First-principles data

Compound  Space group  System  Method  Remark  Result
diamond cubic silicon  -  interstitial Ge (Geᵢ), net spin moment: 0 μB for charge +2, 1 μB for charge +1  HISS  one charge is never the lowest (negative U); such barriers missed their lab check, and real ones can be far lower  classical capture barrier from the configuration-coordinate curves (hole capture at charge +1) 0.32 eV
β-silicon nitride  No. 176  Pt atom occupying a Si lattice site (Pt_Si), net spin moment: 0 μB for charge 0, 1 μB for charge -1  HSE  such barriers missed their lab check, and real ones can be far lower  classical capture barrier from the configuration-coordinate curves (hole capture at charge -1) 1.02 eV; Marcus capture barrier (hole capture at charge -1) 0.51 eV
monoclinic HfO2  P21/c  interstitial H next to interstitial N, net spin 0 μB at charge 0 and 1 μB at charge -1  HSE  one charge is never the lowest (negative U); from an extrapolated curve; such barriers missed their lab check, and real ones can be far lower  classical capture barrier from the configuration-coordinate curves (electron capture at charge 0) 0.26 eV; Marcus capture barrier (electron capture at charge 0) 0.14 eV
wurtzite aluminum nitride  -  Zr atom occupying an Al lattice site (Zr_Al), net spin moment: 1 μB for charge 0, 2 μB for charge -1  DD-r2SCAN  such barriers missed their lab check, and real ones can be far lower  classical capture barrier from the configuration-coordinate curves (electron capture at charge 0) 0.01 eV; Marcus capture barrier (electron capture at charge 0) 0.00 eV
4H-silicon carbide  No. 186  B atom occupying a C lattice site (B_C), at a cubic (k) C lattice site, total spin moment 2 μB in the +1 charge state and 1 μB in the 0 charge state  HISS  the carrier changes its orbital on the way; such barriers missed their lab check, and real ones can be far lower  classical capture barrier from the configuration-coordinate curves (hole capture at charge 0) 0.02 eV; Marcus capture barrier (hole capture at charge 0) 0.02 eV
c-indium oxide  -  Ni atom occupying an In lattice site (Ni_In), at the In site with 6 O neighbors (average distance 2.18 Å), spin moment 1 μB in the 0 charge state and 2 μB in the -1 charge state  HSE  such barriers missed their lab check, and real ones can be far lower  classical capture barrier from the configuration-coordinate curves (electron capture at charge 0) 0.00 eV; Marcus capture barrier (electron capture at charge 0) 0.00 eV
zinc-blende SiGe  F-43m  interstitial Fe, an ordered alloy, net spin 3 μB at charge +1 and 2 μB at charge 0  HSE  such barriers missed their lab check, and real ones can be far lower  classical capture barrier from the configuration-coordinate curves (electron capture at charge +1) 0.16 eV; Marcus capture barrier (electron capture at charge +1) 0.13 eV; Marcus capture barrier (hole capture at charge 0) 0.73 eV
beta-gallium oxide  -  N atom occupying an O lattice site (N_O), 3-coordinate O site, mean O–Ga bond length 1.91 Å, spin-only moments 1 μB (charge +2) and 0 μB (charge +1), charge +1 in a higher-lying local minimum  r²SCAN  such barriers missed their lab check, and real ones can be far lower  classical capture barrier from the configuration-coordinate curves (electron capture at charge +2) 0.02 eV
baddeleyite (zirconia)  -  interstitial F (Fᵢ), total magnetic moment 2 μB for q = +1 and 1 μB for q = 0, metastable configuration at q = +1  HSE  the same atoms are lower as another defect; the host also self-traps holes; such barriers missed their lab check, and real ones can be far lower  classical capture barrier from the configuration-coordinate curves (hole capture at charge 0) 0.07 eV
wurtzite gallium nitride  No. 186  Pb atom occupying a Ga lattice site (Pb_Ga), net spin moment: 0 μB for charge +1, 1 μB for charge 0  HSE  such barriers missed their lab check, and real ones can be far lower  classical capture barrier from the configuration-coordinate curves (hole capture at charge 0) 1.51 eV
CuAu-type In0.5Ga0.5As  -  Tc dopant on a Ga site, total magnetic moment 1 μB for q = +1 and 0 μB for q = 0  r²SCAN  such barriers missed their lab check, and real ones can be far lower  classical capture barrier from the configuration-coordinate curves (electron capture at charge +1) 0.01 eV; Marcus capture barrier (electron capture at charge +1) 0.01 eV; classical capture barrier from the configuration-coordinate curves (hole capture at charge 0) 0.07 eV; Marcus capture barrier (hole capture at charge 0) 0.07 eV
α-alumina  -  Cd atom occupying an Al lattice site (Cd_Al), net spin moment: 2 μB for charge +1, 1 μB for charge 0  HISS  such barriers missed their lab check, and real ones can be far lower  classical capture barrier from the configuration-coordinate curves (hole capture at charge 0) 0.02 eV; Marcus capture barrier (hole capture at charge 0) 0.01 eV
alpha-quartz silica  -  Cr atom occupying a Si lattice site (Cr_Si), total magnetic moment 3 μB for q = -1 and 4 μB for q = -2, metastable configuration at q = -2  HISS  such barriers missed their lab check, and real ones can be far lower  classical capture barrier from the configuration-coordinate curves (electron capture at charge -1) 0.03 eV; Marcus capture barrier (electron capture at charge -1) 0.03 eV
ZB gallium arsenide  -  As-site vacancy (V_As), net spin moment: 1 μB for charge 0, 0 μB for charge -1  HSE  one charge is never the lowest (negative U); one vibration describes it poorly; such barriers missed their lab check, and real ones can be far lower  classical capture barrier from the configuration-coordinate curves (electron capture at charge 0) 0.00 eV; Marcus capture barrier (electron capture at charge 0) 0.01 eV; Marcus capture barrier (hole capture at charge -1) 0.00 eV
monoclinic IGZO (InGaZnO₄)  No. 10  Sb atom occupying a Ga lattice site (Sb_Ga), no cation disorder, net spin moment per supercell 1 μB in charge state +1 and 0 μB in charge state 0  DD-r2SCAN  one charge is never the lowest (negative U); from an extrapolated curve; such barriers missed their lab check, and real ones can be far lower  classical capture barrier from the configuration-coordinate curves (hole capture at charge 0) 0.94 eV